Formula & Space group & Case & Theory & Remark & Result \\
\hline
CuCdMg & P4/nmm & constrained to the MgAgCu lattice & DFT (PBEsol) & doubtful: it relaxed to a cell whose proportions differ from the given one's by over 8% & ρ$_{0λ}$ along c 12.17 10⁻¹⁶ Ω m² \\
AgCaGe & P6$_{3}$/mmc & - & DFT (PBEsol) & - & ρ$_{0λ}$ along c 7.712 10⁻¹⁶ Ω m²; ν$_{VRH}$ 0.242; polycrystalline longitudinal sound velocity 4.229 km s⁻¹; transverse sound velocity v$_{t}$ of the polycrystalline aggregate 2.467 km s⁻¹; Θ$_{D}$ (elastic) 295.6 K \\
GaCuTa$_{4}$ & I422 & - & r2SCAN meta-GGA & - & ρ$_{0λ}$ along c 12.88 10⁻¹⁶ Ω m² \\
Ca3AgMg2 & P4/mmm & on the lattice of Ca3AgIn2 & r2SCAN meta-GGA & - & ρ$_{0λ}$ along c 12.12 10⁻¹⁶ Ω m² \\
InCuNi$_{2}$ & P4/mmm & - & r2SCAN meta-GGA & - & ρ$_{0λ}$ along c 10.51 10⁻¹⁶ Ω m²; structural energy difference relative to the I4/mmm form 11.11 meV per atom \\
LaZnSn2Si & I4mm & - & r2SCAN meta-GGA & - & ρ$_{0λ}$ along c 77.18 10⁻¹⁶ Ω m² \\
Ru$_{3}$W & P4/mmm & - & r2SCAN meta-GGA & - & ρ$_{0λ}$ along c 10.23 10⁻¹⁶ Ω m² \\
hcp Rh & P63/mmc & at 4 GPa & r²SCAN+rVV10 & - & ρ$_{0λ}$ along c 2.658 10⁻¹⁶ Ω m² \\
Al$_{2}$ZnAu$_{2}$La & P$\bar{3}$m1 & constrained to the LaAu$_{2}$ZnGa$_{2}$ lattice & DFT (PBEsol) & - & ρ$_{0λ}$ along c 17.81 10⁻¹⁶ Ω m² \\
Rh$_{2}$LaP$_{2}$ & I4/mmm & - & r2SCAN meta-GGA & - & ρ$_{0λ}$ along c 13.66 10⁻¹⁶ Ω m² \\
CaAu3Si & I4mm & - & DFT (PBEsol) & - & ρ$_{0λ}$ along c 13.57 10⁻¹⁶ Ω m² \\
GaAg$_{3}$La & I4mm & - & r2SCAN meta-GGA & - & ρ$_{0λ}$ along c 13.99 10⁻¹⁶ Ω m² \\